Computed values

formula, symmetry, case, theory, remark, result
Ga₅InAs₅Sb, Pm, "neutral native arsenic interstitial (Asᵢ), 24-atom simulation cell, with respect to the elemental phases", MACE-MPA-0 (machine-learned potential), -, formation enthalpy 2.21 eV
NbHfTe₄, P-3m1, "aluminum replacing niobium (Al_Nb), 1 of 4 replaced", rMS-RPBEl, doubtful: it includes the strain energy of another functional's geometry, energy of substitution 0.72 eV
W₂Se₃Te, P-6m2, "neutral native selenium interstitial (Seᵢ), 48-atom simulation cell", RS-DDH, -, calculated widest DOS gap near the Fermi level EF 0.940 eV; calculated HOMO-LUMO energy gap ΔEHL 0.940 eV
BeZn2Te3, -, "(100) film, about 8 Å thick ({110} on the underlying cubic axes)", r2SCAN, -, calculated band-gap energy 2.33 eV
LaBaNO, Pca2₁, -, r2SCAN+rVV10, doubtful: it relaxed to a cell whose proportions differ from the given one's by over 8%, ΔHf -2.13 eV per atom
Heusler FeCo₂Si, -, "indium replacing iron (In_Fe), 1 of 8 replaced", HSE06, doubtful: it includes the strain energy of another functional's geometry, energy of substitution 2.71 eV
Lu₂Ba₂O₅, P4/mmm, "sulfur replacing oxygen (S_O) (6-fold site), 1 of 20 replaced", r2SCAN, -, calculated widest DOS gap near the Fermi level EF 2.071 eV; calculated HOMO-LUMO energy gap ΔEHL 2.071 eV
Tl₂MgSiSe₄, I-42m, -, AM05, -, average volume per atom 26.8 Å³ per atom
HgCaBr₂, R-3m, "(11-20) face, slab thickness = 10.4 Å", r2SCAN, -, E_surf 0.25 J m-2
Sn₂Al₃FeY₃, P-62m, "(10-10) face, slab thickness = 18.6 Å", HSE06, -, density of states within about 0.2 eV of the Fermi energy 0.243 states/eV per atom
PtHf₂Se₄Te₂, -, 2D sheet, mTASK, doubtful, EA 4.25 eV
Mg₄Ca₃, P6₃/m, -, MACE-MPA-0 (machine-learned potential), -, ΔHf -0.03 eV per atom
Ba₄C₄BrCl, C2, -, MACE-MPA-0 (machine-learned potential), -, "Hill shear modulus 14.08 GPa; Hill-averaged Young's modulus 36.95 GPa; Γ-point frequency of the computational cell's topmost phonon branch 1582 1/cm; E_mix (ref. Ba₂C₂Br and Ba₂C₂Cl, both C2/c) 1.612 meV/atom; Hill-averaged Poisson ratio 0.312; longitudinal wave velocity of the polycrystalline aggregate 3.442 km s⁻¹"
nevskite (BiSe), -, "cadmium replacing bismuth (Cd_Bi) (site 2 of 3), 1 of 18 replaced", rVV10, doubtful, net spin magnetic moment per cell 0.362 Bohr magnetons; largest local spin magnetic moment μ_spin 0.032 Bohr magnetons
AgLiCs₂Br₃Cl, P4mm, -, M11, -, lowest photon energy hν with α ≥ 10 μm⁻¹ 9.313 eV; optical reflectance for 589 nm light 4.439 %; refractive index at 589 nm 1.534; k at 589 nm 0.000; refractive index at 193 nm 1.627; k at 193 nm 0.000
chalcopyrite InCuS₂, I-42d, "zirconium replacing copper (Zr_Cu), 1 of 8 replaced", r2SCAN, "doubtful: the moment doesn't fit the electron count, so bands are partly filled on this k-mesh", net spin magnetic moment per cell 2.021 Bohr magnetons; largest local spin magnetic moment μ_spin 0.875 Bohr magnetons